Calculated properties

compound, symmetry, system, theory, remark, result
cubic BAs, F-43m, "point defect S_As, q = +1, n_def = 1 × 10²⁰ cm⁻³, no scattering by free carriers", PBEsol (partly with r2SCAN force constants) + T-matrix and Boltzmann transport, the same calculation in r2SCAN missed its lab check on dopants that give free carriers, "average phonon-defect relaxation rate 1/τ at 1.5 THz, mass mismatch only 0.078 ns⁻¹; average phonon-defect relaxation rate 1/τ at 2 THz, mass mismatch only 0.25 ns⁻¹; average phonon-defect relaxation rate 1/τ at 3 THz, mass mismatch only 1.3 ns⁻¹; average phonon-defect relaxation rate 1/τ at 4 THz, mass mismatch only 5.7 ns⁻¹; average phonon-defect relaxation rate 1/τ at 6 THz, mass mismatch only 39 ns⁻¹; average phonon-defect relaxation rate 1/τ at 8 THz, mass mismatch only 44 ns⁻¹"
c-In2O3, -, "point defect W_In, In position of site symmetry C2, defect charge +3, defect density 1E20/cm³, electron-phonon scattering not included", HSE06 (partly with r2SCAN force constants) + T-matrix and Boltzmann transport, the same calculation in r2SCAN missed its lab check on dopants that give free carriers, "average phonon-defect relaxation rate 1/τ at 0.5 THz, mass mismatch only 0.0054 ns⁻¹; average phonon-defect relaxation rate 1/τ at 1 THz, mass mismatch only 0.095 ns⁻¹; average phonon-defect relaxation rate 1/τ at 1.5 THz, mass mismatch only 0.58 ns⁻¹; average phonon-defect relaxation rate 1/τ at 2 THz, mass mismatch only 2.6 ns⁻¹; average phonon-defect relaxation rate 1/τ at 3 THz, mass mismatch only 21 ns⁻¹; average phonon-defect relaxation rate 1/τ at 4 THz, mass mismatch only 24 ns⁻¹"
Al1 N1, -, "point defect Mo_Al, q = +3, n_def = 1 × 10²⁰ cm⁻³, no scattering by free carriers", HSE06 (partly with r2SCAN force constants) + T-matrix and Boltzmann transport, "the same calculation in r2SCAN missed its lab check on dopants that give free carriers; from a small supercell, whose images affect the defect strongly", "average phonon-defect relaxation rate 1/τ at 2 THz, mass mismatch only 0.98 ns⁻¹; average phonon-defect relaxation rate 1/τ at 3 THz, mass mismatch only 7.6 ns⁻¹; average phonon-defect relaxation rate 1/τ at 4 THz, mass mismatch only 51 ns⁻¹; average phonon-defect relaxation rate 1/τ at 6 THz, mass mismatch only 190 ns⁻¹; average phonon-defect relaxation rate 1/τ at 8 THz, mass mismatch only 60 ns⁻¹; average phonon-defect relaxation rate 1/τ at 12 THz, mass mismatch only 64 ns⁻¹"
4H-SiC, -, "point defect Nb_Si, 4H polytype, quasicubic silicon site, +1 charge state, defect density 1 × 10²⁰ cm⁻³, without phonon-electron scattering", HSE06 (partly with r2SCAN force constants) + T-matrix and Boltzmann transport, "the same calculation in r2SCAN missed its lab check on dopants that give free carriers; from a small supercell, whose images affect the defect strongly", "average phonon-defect relaxation rate 1/τ at 2 THz, mass mismatch only 0.46 ns⁻¹; average phonon-defect relaxation rate 1/τ at 3 THz, mass mismatch only 3.1 ns⁻¹; average phonon-defect relaxation rate 1/τ at 4 THz, mass mismatch only 16 ns⁻¹; average phonon-defect relaxation rate 1/τ at 6 THz, mass mismatch only 300 ns⁻¹; average phonon-defect relaxation rate 1/τ at 8 THz, mass mismatch only 94 ns⁻¹; average phonon-defect relaxation rate 1/τ at 12 THz, mass mismatch only 60 ns⁻¹"
O1 Zn1, -, "point defect Be_Zn, charge q = 0, n_def = 1×10²⁰ cm⁻³", r2SCAN + T-matrix and Boltzmann transport, this method missed its lab check, "average phonon-defect relaxation rate 1/τ at 1.5 THz, mass mismatch only 0.56 ns⁻¹; average phonon-defect relaxation rate 1/τ at 2 THz, mass mismatch only 1.6 ns⁻¹; average phonon-defect relaxation rate 1/τ at 3 THz, mass mismatch only 12 ns⁻¹; average phonon-defect relaxation rate 1/τ at 4 THz, mass mismatch only 32 ns⁻¹"
sapphire (Al2O3), -, "point defect Mo_Al, q = +3, n_def = 1 × 10²⁰ cm⁻³, no scattering by free carriers", r2SCAN + T-matrix and Boltzmann transport, this method missed its lab check on dopants that give free carriers, "average phonon-defect relaxation rate 1/τ at 2 THz, mass mismatch only 0.58 ns⁻¹; average phonon-defect relaxation rate 1/τ at 3 THz, mass mismatch only 4.5 ns⁻¹; average phonon-defect relaxation rate 1/τ at 4 THz, mass mismatch only 29 ns⁻¹; average phonon-defect relaxation rate 1/τ at 6 THz, mass mismatch only 210 ns⁻¹; average phonon-defect relaxation rate 1/τ at 8 THz, mass mismatch only 84 ns⁻¹; average phonon-defect relaxation rate 1/τ at 12 THz, mass mismatch only 42 ns⁻¹"
Ga1 In1 O4 Zn1, R3m, "point defect Fe_Zn, ordered structure, charge state +1, 5 unpaired electrons, free-carrier scattering neglected, defect concentration 1 × 10²⁰ cm⁻³", r2SCAN + T-matrix and Boltzmann transport, "this method missed its lab check on dopants that give free carriers; leaves out scattering by the defect's spin or reorientation; the real, disordered material conducts heat much less well", "average phonon-defect relaxation rate 1/τ at 0.5 THz, mass mismatch only 0.00011 ns⁻¹; average phonon-defect relaxation rate 1/τ at 1 THz, mass mismatch only 0.0019 ns⁻¹; average phonon-defect relaxation rate 1/τ at 1.5 THz, mass mismatch only 0.010 ns⁻¹; average phonon-defect relaxation rate 1/τ at 2 THz, mass mismatch only 0.044 ns⁻¹; average phonon-defect relaxation rate 1/τ at 3 THz, mass mismatch only 0.64 ns⁻¹; average phonon-defect relaxation rate 1/τ at 4 THz, mass mismatch only 2.2 ns⁻¹"
As1 Ga1, -, "point defect Ru_Ga, q = +1, n_def = 1 × 10²⁰ cm⁻³, no scattering by free carriers", r2SCAN + T-matrix and Boltzmann transport, this method missed its lab check on dopants that give free carriers, "average phonon-defect relaxation rate 1/τ at 0.5 THz, mass mismatch only 0.0023 ns⁻¹; average phonon-defect relaxation rate 1/τ at 1 THz, mass mismatch only 0.049 ns⁻¹; average phonon-defect relaxation rate 1/τ at 1.5 THz, mass mismatch only 0.47 ns⁻¹; average phonon-defect relaxation rate 1/τ at 2 THz, mass mismatch only 4.8 ns⁻¹; average phonon-defect relaxation rate 1/τ at 3 THz, mass mismatch only 5.5 ns⁻¹; average phonon-defect relaxation rate 1/τ at 4 THz, mass mismatch only 1.1 ns⁻¹"